Simulation summary

Sr2Ni3RhSn4 (P-4m2) by DFT (r2SCAN) -> plasma frequency 4.10 eV, rms Fermi velocity 4.66 ×10⁵ m/s, resistivity times mean free path 14.3 ×10⁻¹⁶ Ω m², lowest plasma frequency 2.93 eV, highest plasma frequency 4.58 eV, resistivity times mean free path along best axis 11.1 ×10⁻¹⁶ Ω m²
monoclinic Co2Mg3Nd4 (P2/m, No. 10) by DFT (r2SCAN) -> plasma frequency 1.96 eV, rms Fermi velocity 2.16 ×10⁵ m/s, resistivity times mean free path 30.3 ×10⁻¹⁶ Ω m², lowest plasma frequency 1.76 eV, highest plasma frequency 2.10 eV, resistivity times mean free path along best axis 27.8 ×10⁻¹⁶ Ω m²
rhombohedral Co2Cu3Ni6 (R-3m, No. 166) by DFT (r2SCAN) -> plasma frequency 6.42 eV, rms Fermi velocity 4.72 ×10⁵ m/s, resistivity times mean free path 6.54 ×10⁻¹⁶ Ω m², lowest plasma frequency 5.05 eV, highest plasma frequency 7.01 eV, resistivity times mean free path along best axis 5.16 ×10⁻¹⁶ Ω m²
rhombohedral IrPt3Sb8 (R-3, No. 148) by DFT (r2SCAN) -> plasma frequency 3.17 eV, rms Fermi velocity 5.68 ×10⁵ m/s, resistivity times mean free path 29.8 ×10⁻¹⁶ Ω m², lowest plasma frequency 3.16 eV, highest plasma frequency 3.17 eV, resistivity times mean free path along best axis 29.6 ×10⁻¹⁶ Ω m²
tetragonal Ir2MgMn (P4/mmm, No. 123) by DFT (r2SCAN) -> plasma frequency 3.55 eV, rms Fermi velocity 4.02 ×10⁵ m/s, resistivity times mean free path 17.2 ×10⁻¹⁶ Ω m², lowest plasma frequency 3.42 eV, highest plasma frequency 3.80 eV, resistivity times mean free path along best axis 17.2 ×10⁻¹⁶ Ω m²
trigonal Au2BaInZn2 (P-3m1, No. 164) by DFT (r2SCAN) -> plasma frequency 5.43 eV, rms Fermi velocity 7.87 ×10⁵ m/s, resistivity times mean free path 15.3 ×10⁻¹⁶ Ω m², lowest plasma frequency 1.46 eV, highest plasma frequency 6.57 eV, resistivity times mean free path along best axis 10.7 ×10⁻¹⁶ Ω m²
ScPdGa2 (Pnma) by DFT (r2SCAN) -> plasma frequency 3.68 eV, rms Fermi velocity 5.04 ×10⁵ m/s, resistivity times mean free path 18.7 ×10⁻¹⁶ Ω m², lowest plasma frequency 2.76 eV, highest plasma frequency 4.94 eV, resistivity times mean free path along best axis 10.2 ×10⁻¹⁶ Ω m²
orthorhombic Al16La2Ni9 (Immm, No. 71) by DFT (r2SCAN) -> plasma frequency 3.97 eV, rms Fermi velocity 5.42 ×10⁵ m/s, resistivity times mean free path 17.8 ×10⁻¹⁶ Ω m², lowest plasma frequency 2.31 eV, highest plasma frequency 5.58 eV, resistivity times mean free path along best axis 9.49 ×10⁻¹⁶ Ω m²
TiCu9 (C2/m) by DFT (r2SCAN) -> plasma frequency 4.08 eV, rms Fermi velocity 4.20 ×10⁵ m/s, resistivity times mean free path 13.7 ×10⁻¹⁶ Ω m², lowest plasma frequency 3.31 eV, highest plasma frequency 4.44 eV, resistivity times mean free path along best axis 11.1 ×10⁻¹⁶ Ω m²
orthorhombic N4Pu2Th (Cmcm, No. 63) by DFT (r2SCAN) -> plasma frequency 0.60 eV, rms Fermi velocity 1.43 ×10⁵ m/s, resistivity times mean free path 226 ×10⁻¹⁶ Ω m², lowest plasma frequency 0.41 eV, highest plasma frequency 0.74 eV, resistivity times mean free path along best axis 163 ×10⁻¹⁶ Ω m²
tetragonal Ge3Nb5 by DFT (r2SCAN) -> plasma frequency 2.78 eV, rms Fermi velocity 3.29 ×10⁵ m/s, resistivity times mean free path 22.8 ×10⁻¹⁶ Ω m², lowest plasma frequency 2.75 eV, highest plasma frequency 2.79 eV, resistivity times mean free path along best axis 21.3 ×10⁻¹⁶ Ω m²
orthorhombic Al2Y3Zn9 (Immm, No. 71) by DFT (r2SCAN) -> plasma frequency 4.05 eV, rms Fermi velocity 5.46 ×10⁵ m/s, resistivity times mean free path 17.4 ×10⁻¹⁶ Ω m², lowest plasma frequency 3.47 eV, highest plasma frequency 4.77 eV, resistivity times mean free path along best axis 13.1 ×10⁻¹⁶ Ω m²